{"compound": "C14H8N2Se3", "space_group": "Pca21", "system": "at a pressure of 4 GPa", "method": "rVV10", "hole eff. mass (directional harmonic avg.) [m_0]": 2.173}
{"compound": "InAlWO6", "space_group": "P-31c", "method": "r2SCAN meta-GGA", "hole eff. mass (directional harmonic avg.) [m_0]": 1.762}
{"compound": "C10H2I2O2S2", "space_group": "C2/c", "method": "vdW-DF3-opt2", "hole eff. mass (directional harmonic avg.) [m_0]": 1.783}
{"compound": "W3MoS7Te", "space_group": "P3m1", "method": "vdW-DF-C09", "remark": "doubtful: the gap is so narrow that the bands may be inverted", "hole eff. mass (directional harmonic avg.) [m_0]": 1.138}
{"compound": "NaAgI6", "space_group": "P-1", "system": "+1.5% biaxial strain in the (001) plane, other dimensions held", "method": "r2SCAN meta-GGA", "remark": "doubtful", "hole eff. mass (directional harmonic avg.) [m_0]": 0.966}
{"compound": "hexagonal barium difluoride", "system": "at a pressure of 4 GPa", "method": "DFT-LDA", "hole eff. mass (directional harmonic avg.) [m_0]": 1.977}
{"compound": "BiScNa2Se2S2", "space_group": "P2/m", "system": "ε_biax = +0.5% in the (001) plane", "method": "v2-sregTM", "hole eff. mass (directional harmonic avg.) [m_0]": 0.439, "median optical transition energy E_med [eV]": 4.370}
{"compound": "potassium magnesium iridium chloride KMgIrCl6", "space_group": "P312", "system": "using the RbMgIrCl6 cell parameters", "method": "r2SCAN meta-GGA", "remark": "doubtful", "hole eff. mass (directional harmonic avg.) [m_0]": 3.837}
{"compound": "Al7GaP2As6", "space_group": "Pm", "system": "ε_biax = +1% in the (100) plane", "method": "TASK", "hole eff. mass (directional harmonic avg.) [m_0]": 0.342}
{"compound": "scandium indium gallium nitride Sc2InGa2N5", "space_group": "I4mm", "method": "r2SCAN meta-GGA", "hole eff. mass (directional harmonic avg.) [m_0]": 0.675, "median optical transition energy E_med [eV]": 5.904}
{"compound": "Zr2Si5C7", "space_group": "R3m", "method": "r2SCAN meta-GGA", "hole eff. mass (directional harmonic avg.) [m_0]": 0.388}
{"compound": "diphosphorus trisulfide", "space_group": "P21/c", "system": "using the As2S3 cell parameters", "method": "rev-vdW-DF2", "hole eff. mass (directional harmonic avg.) [m_0]": 1.357}
{"compound": "magnesium silicon nitride", "space_group": "Cm", "system": "using the MgGeN2 cell parameters", "method": "TASK", "remark": "doubtful", "hole eff. mass (directional harmonic avg.) [m_0]": 1.519}
{"compound": "cesium gallium telluride CsGaTe2", "space_group": "Ama2", "method": "HLE17", "remark": "doubtful", "hole eff. mass (directional harmonic avg.) [m_0]": 1.327}
{"compound": "zinc lead tin oxide ZnPbSn2O6", "space_group": "R3", "method": "DFT-LDA", "hole eff. mass (directional harmonic avg.) [m_0]": 1.667}
{"compound": "WMoO6", "space_group": "R3m", "system": "-1% biaxial strain in the (0001) plane", "method": "HSE06 hybrid DFT", "remark": "doubtful", "hole eff. mass (directional harmonic avg.) [m_0]": 1.581}
{"compound": "magnesium zinc molybdenum nitride MgZnMo2N4", "space_group": "P-3m1", "system": "uniaxial strain ∥ [0001]: -3.6%, transverse dimensions constant", "method": "DFT (PBEsol)", "hole eff. mass (directional harmonic avg.) [m_0]": 0.619, "elastic strain energy [meV per atom]": 25.76, "σ (uniaxial, tension positive) [GPa]": -24.07}
{"compound": "SnC2N2Se2", "space_group": "P-1", "system": "using the SnC2N2S2 cell parameters", "method": "r2SCAN+rVV10", "hole eff. mass (directional harmonic avg.) [m_0]": 0.554}
{"compound": "strontium calcium oxide SrCaO2", "space_group": "R-3m", "system": "(0001) plane strained biaxially by +2%, remaining dimensions unchanged", "method": "r2SCAN meta-GGA", "hole eff. mass (directional harmonic avg.) [m_0]": 0.964, "elastic strain energy [meV per atom]": 8.618, "average in-plane normal stress (+ tensile, − compressive) [GPa]": 4.560}
{"compound": "indium aluminum antimonide InAl5Sb6", "space_group": "Pm", "system": "ε_biax = +0.5% in the (001) plane", "method": "DFT-LDA", "hole eff. mass (directional harmonic avg.) [m_0]": 0.156}
{"compound": "2H-barium nickel trioxide", "system": "ε_biax = -1% in the (0001) plane", "method": "DFT (PBEsol)", "hole eff. mass (directional harmonic avg.) [m_0]": 1.875, "elastic strain energy [meV per atom]": 2.156, "average in-plane normal stress (+ tensile, − compressive) [GPa]": -2.358}
{"compound": "calcium astatide", "space_group": "P-3m1", "system": "ε_biax = +3% in the (0001) plane", "method": "r2SCAN+rVV10", "hole eff. mass (directional harmonic avg.) [m_0]": 0.521, "elastic strain energy [meV per atom]": 7.105, "average in-plane normal stress (+ tensile, − compressive) [GPa]": 0.877}
{"compound": "CsCl-type baria", "space_group": "Pm-3m", "method": "AK13", "hole eff. mass (directional harmonic avg.) [m_0]": 1.177}
{"compound": "C11H13ClN2O", "space_group": "P-1", "system": "under uniaxial strain of +0.5% in the [100] direction", "method": "rVV10", "remark": "doubtful", "hole eff. mass (directional harmonic avg.) [m_0]": 3.852}